{"formula": "CsRbMg2Cl6", "sg": "Fm-3m", "xc": "PBEsol", "mean electronic dielectric constant ε∞": 3.017, "zero-frequency electronic refractive index (directional average)": 1.737, "optical anisotropy Δn (ne − no)": 0.000}
{"formula": "MoV2", "sg": "I41/amd", "xc": "r2SCAN", "electronic density of states near the Fermi level (within about 0.4 eV) [states/eV per atom]": 0.729, "highest zone-center phonon frequency of the computed cell [cm^-1]": 443.9}
{"formula": "CaO₂", "sg": "Cmcm, no. 63", "xc": "LDA", "calculated band gap [eV]": 2.20}
{"formula": "K₂TlVSe₄", "sg": "I4̄2m, no. 121", "case": "at 1.5 GPa", "xc": "PBEsol+DMFT", "largest persistent d-electron local moment in the paramagnet [μB]": 0.036, "largest equal-time local magnetic moment of any d shell [μB]": 1.746}
{"formula": "In5AlAs2Sb4", "sg": "P3m1", "xc": "PBEsol", "C44 [GPa]": 19.69, "ν_VRH": 0.300, "Vickers hardness (empirical model) [GPa]": 3.298, "polycrystalline longitudinal elastic wave velocity vl [km s⁻¹]": 3.746, "vt (polycrystal) [km s⁻¹]": 2.003, "Debye temperature (elastic) [K]": 211.0}
{"formula": "antiperovskite Ca₃SnO", "xc": "AM05+SOC", "remark": "without LO-TO splitting", "ω_max(Γ) [cm^-1]": 291}
{"formula": "ScAlO₃", "sg": "P2₁/m, no. 11", "xc": "PBEsol", "enthalpy of formation [eV atom⁻¹]": -3.37}
{"formula": "BaSr5Si2O10", "sg": "Fmm2", "case": "-3.6% biaxial strain in the (001) plane, other dimensions held", "xc": "r2SCAN", "mean distance to the closest neighbouring atom [Å]": 1.999, "minimum first-shell distance around Si [Å]": 1.614, "d_max from Si to its first coordination shell [Å]": 1.627}